r²SCANh, of the electrons alone, at long wavelengths run on Cu2ZnSiTe3S (Cm) finished: birefringence magnitude = 0.156, index of refraction (n) = 2.943
HSE06, of the electrons alone, at long wavelengths run on SrW2O6 (C2/m) finished: birefringence magnitude = 0.628, index of refraction (n) = 2.084
r²SCAN, of the electrons alone, at long wavelengths run on Na2HgI4 (I-42m) finished: birefringence magnitude = 0.128, index of refraction (n) = 1.888
HSE06, of the electrons alone, at long wavelengths run on n = 2 Ruddlesden–Popper Sr3Ti2O7 finished: birefringence magnitude = 0.027, index of refraction (n) = 2.121
r²SCAN, of the electrons alone, at long wavelengths run on Cd5OS4 (I-4m2) finished: birefringence magnitude = 0.026, index of refraction (n) = 2.387
r²SCANh, of the electrons alone, at long wavelengths run on K3Bi2(BO3)3 (P21/c) finished: birefringence magnitude = 0.124, index of refraction (n) = 1.728
HSE06, on the structure from r²SCAN+U, of the electrons alone, at long wavelengths run on CaMo2O4 (Fd-3m) finished: birefringence magnitude = 0.000, index of refraction (n) = 2.104
r²SCAN, of the electrons alone, at long wavelengths run on Ag2HgGeTe3S (Cm) finished: birefringence magnitude = 0.661, index of refraction (n) = 3.467
r²SCAN+U, of the electrons alone, at long wavelengths run on SrSmCoO4 (I4mm) finished: birefringence magnitude = 0.018, index of refraction (n) = 2.319
r²SCAN, of the electrons alone, at long wavelengths run on Cu3TaTe4 (P-43m) finished: birefringence magnitude = 0.000, index of refraction (n) = 2.974
r²SCAN, of the electrons alone, at long wavelengths run on Cr2Ta2O11 (R-3m) finished: birefringence magnitude = 0.233, index of refraction (n) = 2.130
PBE0, of the electrons alone, at long wavelengths run on SrSiO3 (P-1) finished: birefringence magnitude = 0.029, index of refraction (n) = 1.626 [experimental value: SrSiO3 (monoclinic): refractive index 1.599 (at 589 nm, smaller of two listed indices)]
PBE0, of the electrons alone, at long wavelengths run on Ba3Hf2O7 (I4/mmm) finished: birefringence magnitude = 0.011, index of refraction (n) = 1.980
HSE06, of the electrons alone, at long wavelengths run on Zn2HfO4 (P4122) finished: birefringence magnitude = 0.001, index of refraction (n) = 1.962
HSE06, of the electrons alone, at long wavelengths run on SrTeO4 (Pbcn) finished: birefringence magnitude = 0.112, index of refraction (n) = 1.727
r²SCAN0, of the electrons alone, at long wavelengths run on Lu2MgS4 (Fd-3m) finished: birefringence magnitude = 0.000, index of refraction (n) = 2.147
HSE06+D3, of the electrons alone, at long wavelengths run on NaOCN (R3m) finished: birefringence magnitude = 0.246, index of refraction (n) = 1.459 [experimental value: refractive index 1.389 (F5_1 type, at 589 nm, in the basal plane)]
HSE06, of the electrons alone, at long wavelengths run on tetragonal LaVO4 (I41/amd) finished: birefringence magnitude = 0.199, index of refraction (n) = 1.918
HSE06, on the structure from r²SCAN+U, of the electrons alone, at long wavelengths run on spinel MnFe2O4 finished: birefringence magnitude = 0.000, index of refraction (n) = 2.308 [experimental value: refractive index 2.3 (jacobsite, at 589 nm)]
r²SCANh, of the electrons alone, at long wavelengths run on MgZrO3 (R-3) finished: birefringence magnitude = 0.146, index of refraction (n) = 1.929
HSE06, of the electrons alone, at long wavelengths run on YCu3Se3 (R-3) finished: birefringence magnitude = 0.141, index of refraction (n) = 2.870
r²SCAN, of the electrons alone, at long wavelengths run on tetradymite Bi2Te2S finished: birefringence magnitude = 1.013, index of refraction (n) = 4.132
HSE06, on the structure from r²SCAN, of the electrons alone, at long wavelengths run on Sr3VO6 (Cmc21) finished: birefringence magnitude = 1.314, index of refraction (n) = 2.255
r²SCANh, of the electrons alone, at long wavelengths run on antifluorite Li2O finished: birefringence magnitude = 0.000, index of refraction (n) = 1.636 [experimental value: refractive index 1.64 (at 590 nm)]